DFT results

freestanding (101)-oriented ZrO2 thin film 8 cation layers thick, cut from the ferroelectric orthorhombic Pca2_1 phase, polar axis c, in-plane lattice relaxed, with areas as cut, bare, faces named by its polarization as cut | r2SCAN+rVV10 (remark: not checked against measurements; the film left that phase as it relaxed, and what it became depends on the search) | mean bond length of O bound to 2 cations (at the polarization's negative face) 2.04 Å | mean Bader charge of O bound to 2 cations (at the polarization's negative face) -1.25 e | mean bond length of O bound to 3 cations (at the polarization's negative face) 2.14 Å | mean Bader charge of O bound to 3 cations (at the polarization's negative face) -1.31 e
freestanding HfO2 membrane with (111) faces and 5 cation layers, derived from the centrosymmetric Pbcn polymorph, indexed on a 4.9 × 5.7 × 5.2 Å cell, at +1.5% biaxial strain, bare | r2SCAN+rVV10 (remark: not checked against measurements) | mean bond length of O bound to 2 cations (at the surface) 1.97 Å | mean Bader charge of O bound to 2 cations (at the surface) -1.26 e | mean bond length of O bound to 3 cations (at the surface) 2.14 Å | mean Bader charge of O bound to 3 cations (at the surface) -1.35 e
a free-standing (100) film of 12 cation layers cut from polar orthorhombic (Pca21) Hf0.5Zr0.5O2, polar axis c, Hf and Zr in alternate planes, bare | r2SCAN+rVV10 (remark: not checked against measurements) | mean bond length of O bound to 2 cations (at the polarization's positive face) 2.02 Å | mean Bader charge of O bound to 2 cations (at the polarization's positive face) -1.27 e | mean bond length of O bound to 3 cations (at the polarization's positive face) 2.08 Å | mean Bader charge of O bound to 3 cations (at the polarization's positive face) -1.31 e | mean bond length of O bound to 4 cations (at the polarization's positive face) 2.23 Å | mean Bader charge of O bound to 4 cations (at the polarization's positive face) -1.34 e